formula & symmetry & case & functional & largest long-lived d-shell local moment in the paramagnetic state [μB] & largest instantaneous d-electron local moment [μB] \\
\hline
trigonal Fe$_{7}$GaAl$_{4}$ & No. 164 & - & PBEsol+DMFT & 1.346 & 2.110 \\
delafossite LaCuO2 & R-3m & Nb substituting for Cu, 1 in 8 & PBEsol+DMFT & 1.924 & 2.222 \\